tetragonal Ga$_{7}$PdSr$_{2}$ (P$\bar{4}$m2) by r²SCAN → ρλ along the worst axis 33.0 ×10⁻¹⁶ Ω m²
La4NSe2S (P2/m) by r2SCAN+rVV10 → ρλ along the worst axis 35.9 ×10⁻¹⁶ Ω m²
hexagonal Al$_{3}$Pd$_{2}$Ce (P6/mmm) by r²SCAN → ρλ along the worst axis 15.8 ×10⁻¹⁶ Ω m²
rhombohedral AuIrLa$_{2}$ (R$\bar{3}$m) by r²SCAN → ρλ along the worst axis 29.6 ×10⁻¹⁶ Ω m²
tetragonal RhEuSi$_{3}$ (I4mm) by r²SCAN → ρλ along the worst axis 33.5 ×10⁻¹⁶ Ω m²
tetragonal In$_{5}$ZnMg$_{4}$ (P4/mmm) by r²SCAN → ρλ along the worst axis 12.6 ×10⁻¹⁶ Ω m²
monoclinic Ir$_{2}$La$_{2}$Ge (C2/c) by r²SCAN → ρλ along the worst axis 33.0 ×10⁻¹⁶ Ω m²
orthorhombic PtPd$_{3}$La$_{3}$ (Imm2) by r²SCAN → ρλ along the worst axis 22.6 ×10⁻¹⁶ Ω m²
hexagonal GaY$_{4}$N$_{3}$ (P6$_{3}$/mmc) by r²SCAN → ρλ along the worst axis 293 ×10⁻¹⁶ Ω m²
La5Ga2Bi2 (Cmce) by r2SCAN+rVV10 → ρλ along the worst axis 110 ×10⁻¹⁶ Ω m², degree of transport spin polarisation 39 %
CuNiMnSe3 (P21/m) by r2SCAN+rVV10 → ρλ along the worst axis 70.5 ×10⁻¹⁶ Ω m², degree of transport spin polarisation 37 %
rhombohedral Pd$_{6}$Ba$_{2}$SbP (R$\bar{3}$m) by r²SCAN → ρλ along the worst axis 33.2 ×10⁻¹⁶ Ω m²